DFT results

Measurements on MnS2 (Pa-3) find an ordered moment of 5 μB (for Mn, 4.2 K). rev-vdW-DF2 gives MnS2 [R-3m] a DOS within ~0.2 eV of E_F of 0.492 states/eV per atom, a near-E_F spin polarization of -16.78 % and a highest spin magnetic moment among all atomic sites of 2.737 μB.
DFT (r2SCAN) predicts that TaV4Mo [Cmmm] has a DOS within ~0.2 eV of E_F of 1.197 states/eV per atom, a polycrystalline shear modulus in the Voigt-Reuss-Hill approximation of 57.67 GPa, a Hill Young's modulus E_H of 158.2 GPa, a ν_H of 0.371, a speed of sound (longitudinal, polycrystalline) of 5.548 km/s and a polycrystalline transverse sound velocity of 2.509 km/s.
hybrid DFT (HSE06) gives PdZnO2 [R-3m] a DOS within ~0.2 eV of E_F of 0.416 states/eV per atom and a Fermi velocity averaged over the Fermi surface of 6.216 10⁵ m/s.
MN15-L gives InAu2Sb [P4/mmm] (uniaxial strain ∥ [100]: +0.5%) a DOS within ~0.2 eV of E_F of 0.411 states/eV per atom and a Fermi velocity averaged over the Fermi surface of 10.47 10⁵ m/s.
DFT (PBEsol) predicts that YSc2Ga2N5 [I4/mmm] (in the YSc2In2N5 lattice) has a DOS within ~0.2 eV of E_F of 0.058 states/eV per atom.
DFT (PBEsol) gives Au2SnSb2 [R-3m] (+1.5% biaxial strain in the (0001) plane) a DOS within ~0.2 eV of E_F of 0.504 states/eV per atom, a strain-induced change in total energy of 1.968 meV atom⁻¹ and a mean in-plane stress σ_∥ (positive = tensile) of 0.937 GPa.
DFT (PBEsol) gives IrAgNi2Al4 [I4mm] a DOS within ~0.2 eV of E_F of 0.425 states/eV per atom, a polycrystalline shear modulus in the Voigt-Reuss-Hill approximation of 55.29 GPa, a Hill Young's modulus E_H of 149.3 GPa, an elastic stiffness c11 of 269.6 GPa, an elastic stiffness c12 of 81.40 GPa and an elastic stiffness c13 of 147.8 GPa.
vdW-DF-cx predicts that Hf3Ni3Ge2Si [P-62m] has a DOS within ~0.2 eV of E_F of 0.506 states/eV per atom.
DFT (PBEsol) gives Ge5Sn [Cmmm] a DOS within ~0.2 eV of E_F of 0.459 states/eV per atom.
DFT (PBEsol) gives Zr2CoNi3Ge3 [Amm2] (-1% biaxial strain in the (001) plane) a DOS within ~0.2 eV of E_F of 0.636 states/eV per atom, a strain-induced change in total energy of 3.143 meV atom⁻¹ and a mean in-plane stress σ_∥ (positive = tensile) of -3.723 GPa.
LAK predicts that ZrNbO4 [R-3m] has a DOS within ~0.2 eV of E_F of 1.052 states/eV per atom.
DFT (r2SCAN) gives ScPt2Cd [Fm-3m] a DOS within ~0.2 eV of E_F of 0.442 states/eV per atom and a Fermi velocity averaged over the Fermi surface of 8.009 10⁵ m/s.
r2SCAN+rVV10 predicts that Mo5Ru3Ni2 [Cm] (pressurized to 2.5 GPa) has a DOS within ~0.2 eV of E_F of 0.883 states/eV per atom.
DFT (PBEsol) predicts that TiNi6Pb [P4/mmm] has a DOS within ~0.2 eV of E_F of 0.431 states/eV per atom, a polycrystalline shear modulus in the Voigt-Reuss-Hill approximation of 85.20 GPa, a Hill Young's modulus E_H of 222.2 GPa, an elastic stiffness c11 of 276.6 GPa, an elastic stiffness c12 of 148.6 GPa and an elastic stiffness c13 of 146.8 GPa.
PBEsol+SOC predicts that Co3PtAl4 [Im-3m] has a DOS within ~0.2 eV of E_F of 0.477 states/eV per atom, a highest spin magnetic moment among all atomic sites of 0.449 μB and a largest absolute orbital contribution to an atom's magnetic moment of 0.016 μB.
mBEEF predicts that Y2ZrC3 [P-3m1] (in the Y2ZrN3 lattice) has a DOS within ~0.2 eV of E_F of 0.548 states/eV per atom.